Calculated properties

Compound & System & Method & Remark & Energy of molecular adsorption, with negative values meaning bound [eV] \\
\hline
amorphous SiO$_2$ surface bearing 4.1 OH groups per nm² & RuO4 adsorbed on a full inhibitor layer of (dimethylamino)dimethyl(octyl)silane (bound by SiMe2(nOct)(NMe2) + H* → SiC10H23* + C2H7N; 2.8 per nm²), in-plane cell area 1.45 nm² & optB88-vdW//r2SCAN+rVV10 & not checked against measurements; one patch of a glass that a learned potential made; the slab has a lower form & -0.68 \\
clean TiN(100) & tricarbonyl(trimethylenemethane)ruthenium adsorbed on a full inhibitor layer of (dimethylamino)dimethyl(octyl)silane (bound by SiMe2(nOct)(NMe2) → SiC12H28N* + ½ H2; 1.1 per nm²), in-plane cell area 1.78 nm² & rev-vdW-DF2//r2SCAN+rVV10 & not checked against measurements & -0.43 \\
bare Ru(0001) & tris(acetylacetonato)iridium adsorbed, 1.57 nm² cell & rev-vdW-DF2//r2SCAN+rVV10 & this method missed its lab check on desorption; crowded by its periodic images; the adsorbed molecule has a nearly broken bond & -3.48 \\
amorphous Si$_3$N$_4$ with surface densities of 4.3 NH$_2$ and 4.3 NH per nm² & MoCl5 adsorbed on a full inhibitor layer of phenol (bound by phenol → C6H5O* + H*; 1.7 per nm²), less one molecule per cell,, in-plane cell area 1.16 nm² & r2SCAN+rVV10 & not checked against measurements; its electronic state is in doubt; one patch of a glass that a learned potential made; the slab has a lower form & -1.56 \\
bare TaN(100), cubic phase, distorted & HfCl4 adsorbed, in-plane cell area 1.54 nm² & optB88-vdW//r2SCAN+rVV10 & not checked against measurements; its electronic state is in doubt; the ideal slab's distortion is peculiar to this cell & -3.67 \\
clean (110) facet of W & NH3 adsorbed on a full inhibitor layer of butanethiol (bound by BuSH → C4H9S* + ½ H2; 6.1 per nm²), in-plane cell area 1.48 nm² & optB88-vdW//r2SCAN+rVV10 & r2SCAN+rVV10 missed its lab check on layers' densities and losses; includes a rearrangement of the surface & -0.14 \\
wurtzite CoO(0001) with 5.7 bridging OH per nm² (a model of native cobalt oxide) & tetrakis(dimethylamido)hafnium adsorbed on a full inhibitor layer of ethanol (bound by EtOH + OH* → C2H5O* + H2O; 5.7 per nm²), less one molecule per cell,, in-plane cell area 1.40 nm² & optB88-vdW//r2SCAN+rVV10 & not checked against measurements; this method nearly closes the oxide's gap & -0.85 \\
amorphous HfO$_2$ surface bearing 6.7 OH groups per nm² & tetrakis(dimethylamido)hafnium adsorbed on a full inhibitor layer of imidazole (bound by imidazole + OH* → C3H3N2* + H2O; 3.3 per nm²), in-plane cell area 1.19 nm² & HSE06-D3(BJ)//r2SCAN+rVV10 & not checked against measurements; one patch of a glass that a learned potential made & -1.50 \\
bare Co(0001) & (1,3-cyclohexadiene)(p-cymene)ruthenium adsorbed, 1.47 nm² cell & rev-vdW-DF2//r2SCAN+rVV10 & this method missed its lab check on desorption; a lower, reacted state exists & -1.15 \\
clean (111) facet of Cu & (cyclopentadienyl)trimethoxohafnium adsorbed on a full inhibitor layer of butanethiol (bound by BuSH → C4H9S* + ½ H2; 6.1 per nm²), less one molecule per cell,, in-plane cell area 1.48 nm² & r2SCAN+rVV10 & not checked against measurements & -0.83 \\
clean (111) facet of Pt & (1,3-cyclohexadiene)(p-cymene)ruthenium adsorbed, in-plane cell area 1.07 nm² & optB88-vdW//r2SCAN+rVV10 & not checked against measurements; crowded by its periodic images; its electronic state is in doubt; the adsorbed molecule has a nearly broken bond & -2.83 \\
(2×1) oxygen-covered Mo(110) surface (½ ML in threefold sites) & tricarbonyl(trimethylenemethane)ruthenium adsorbed on a full inhibitor layer of (dimethylamino)trimethylsilane (bound by SiMe3(NMe2) → SiC3H9* + C2H6N*; 1.1 per nm²), less one molecule per cell,, in-plane cell area 1.82 nm² & r2SCAN+rVV10 & not checked against measurements & -0.80 \\
OH-terminated a-WO$_3$ (4.1 OH/nm²) as a model for tungsten native oxide & MoO2Cl2 adsorbed on a full inhibitor layer of trimethoxy(propyl)silane (bound by Si(nPr)(OMe)3 + H* → SiC5H13O2* + CH4O; 2.0 per nm²), less one molecule per cell,, in-plane cell area 1.46 nm² & HSE06-D3(BJ)//r2SCAN+rVV10 & not checked against measurements; one patch of a glass that a learned potential made & -0.89 \\
bare Rh(111) & tetrakis(dimethylamido)hafnium adsorbed on a full inhibitor layer of aniline (bound by aniline → C6H6N* + ½ H2; 3.0 per nm²), 0.99 nm² cell & optB88-vdW//r2SCAN+rVV10 & not checked against measurements; its electronic state is in doubt; r2SCAN+rVV10's magnetism here may be an artefact & -1.33 \\
bare NiSi(010), in the setting Pnma, whose b is the shortest axis & tetrakis(dimethylamido)hafnium adsorbed on a full inhibitor layer of aniline (bound by aniline → C6H6N* + H*; 2.7 per nm²), less one molecule per cell,, 1.13 nm² cell & r2SCAN+rVV10 & not checked against measurements; the slab has a lower form & -1.16 \\
hydroxylated monoclinic ZrO2(-111), with 4.5 bridging OH per nm² & (benzene)(1,3-cyclohexadiene)ruthenium adsorbed, 1.33 nm² cell & r2SCAN+rVV10 & not checked against measurements & -0.99 \\
(0001) facet of wurtzite-type ZnO bearing 5.6 bridging hydroxyl (OH) groups per square nanometer & HfCl4 adsorbed on a full inhibitor layer of aniline (bound by aniline + OH* → C6H6N* + H2O; 4.9 per nm²), in-plane cell area 1.44 nm² & r2SCAN+rVV10 & not checked against measurements; the polar slab has an unscreened field & -0.44 \\
OH/H-terminated Si$_{0.5}$Ge$_{0.5}$(100) (Si-OH and Ge-H on every dimer, alternating from side to side along the row) & MoO2Cl2 adsorbed on a full inhibitor layer of (dimethylamino)trimethylsilane (bound by SiMe3(NMe2) + H* → SiC3H9* + C2H7N; 3.3 per nm²), in-plane cell area 1.22 nm² & r2SCAN+rVV10 & not checked against measurements; one random arrangement of the alloy & -0.43 \\
bare TiC(100) & tetrakis(ethylmethylamido)hafnium adsorbed, 1.21 nm² cell & RPBE//r2SCAN+rVV10 & not checked against measurements; crowded by its periodic images & 1.43 \\
hydroxylated hexagonal La2O3(0001), with 10.0 OH per nm² & HfCl4 adsorbed on a full inhibitor layer of aniline (bound by aniline + OH* → C6H6N* + H2O; 3.3 per nm²), 1.20 nm² cell & optB88-vdW//r2SCAN+rVV10 & not checked against measurements; the slab has a lower form; the surface has many forms, and lower ones may exist & -0.75 \\
amorphous Al$_2$O$_3$ surface bearing 7.2 OH groups per nm² & diethylzinc adsorbed on a full inhibitor layer of aniline (bound by aniline + OH* → C6H6N* + H2O; 4.5 per nm²), in-plane cell area 1.11 nm² & ωB97M-V//r2SCAN+rVV10 & not checked against measurements; one patch of a glass that a learned potential made; the slab has a lower form & -0.54 \\
amorphous MoO$_3$ surface bearing 4.1 OH groups per square nanometer, a model of the native oxide on Mo metal & bis(ethylcyclopentadienyl)ruthenium adsorbed on a full inhibitor layer of pyridine (bound by pyridine → C5H4N* + H*; 2.0 per nm²), less one molecule per cell,, in-plane cell area 1.46 nm² & optB88-vdW//r2SCAN+rVV10 & not checked against measurements; one patch of a glass that a learned potential made & -1.18 \\
amorphous TiO$_2$ carrying chemisorbed O-Mo(PhEt)(PhEt·H)* (from Mo(PhEt)2 + O-H*, H added to one PhEt), 4.1 OH per nm² & H2 adsorbed, in-plane cell area 1.46 nm² & HSE06-D3(BJ)//r2SCAN+rVV10 & not checked against measurements; one patch of a glass that a learned potential made; the precursor's own reaction is doubtful & -0.12 \\
OH-terminated 4H-SiC(0001) (one OH per surface Si atom) & bis(ethylbenzene)molybdenum adsorbed, in-plane cell area 0.98 nm² & HSE06-D3(BJ)//r2SCAN+rVV10 & not checked against measurements; an electron probably moves on adsorption; on the hexagonally stacked one of this polytype's two terraces & -0.95 \\